At the DFT (PBEsol) level, lead incorporated on the platinum sublattice (next to 5 Ge, 4 Ni and 1 Si) in Pt₂Ni₂SiGe₃ (space group Pm) (site fraction 1/8) shows a density of states within about 0.4 eV of the Fermi energy of 0.386 states/eV per atom.
At the hybrid DFT (HSE06) level, neutral phosphorus on the indium site (site 4 of 4) in In₄AlP₄As (space group Cm) (cell size N_atoms = 30) (remark: doubtful: the step to a band edge, which was taken from another method's bands, may not hold here) shows a theoretical maximum gap around the Fermi energy of 0.627 eV and a theoretical ε(lowest unoccupied) − ε(highest occupied) of 0.627 eV.
According to DFT (PBE), Ga₄AlAs₅ (space group Cm) has an electron band mass of 0.03 m_0.
According to HSEsol, selenium incorporated on the iodine sublattice in a sheet of Sb₂S₂BrI (16.7% Se-doped) has an ionisation energy of 6.25 eV.
At the WC level, a (101) slab of Co₂B (~8 Å thick, outermost B replaced by C) shows a magnetic moment of 0.65 Bohr magnetons per atom.
At the DFT (PBEsol) level, the (11-20) surface of ZnSiSb2 (space group R3m) (6.4 Å film) shows a workfunction of 4.92 eV.
At the LAK level, GaAl₃As₃Bi (space group R3m) shows a theoretical ε(lowest unoccupied) − ε(highest occupied) of 0.056 eV.
At the DFT (PBE) level, the (101̄0) facet of zincite (ZnO) (11.2 Å thick layer) (remark: doubtful: it includes the strain energy of another functional's geometry) shows a surface energy σ of 0.91 J/m^2.
At the TPSS level, the (110) surface of α-CsCl (space group Pm-3m) (5.8 Å film) shows a theoretical E_gap of 4.66 eV. When bulk CsCl (CsCl type, Pm-3m) is measured, the band gap is 8.3 eV (mostly low-temperature values).
According to DFT (r2SCAN), bismuth incorporated on the arsenic sublattice (next to 1 Al and 3 Ga) in Ga₂AlAs₃ (space group Imm2) (doped at 1 in 15, biaxially strained by +0.75% in the (001) plane) (remark: doubtful: it includes the strain energy of another functional's geometry) has an energy of substitution of 1.35 eV.
At the DFT (PBEsol) level, In substituting for Sn (site 2 of 2) in Sn2GeSiO8 (space group Cmm2) (1 in 8) shows a cell length a of 6.397 Å, a cell length b of 6.447 Å, a c lattice constant of 6.037 Å, an average bond length at the dopant site (6 nearest neighbors) of 2.114 Å and a per-atom volume change ΔV/V0 of 0.572 %.
According to rev-vdW-DF2, Hf₂CN (space group P4/mmm) has a density of states within about 0.2 eV of the Fermi energy of 0.215 states/eV per atom and a mean magnitude of the group velocity on the Fermi surface of 9.129 10⁵ m/s.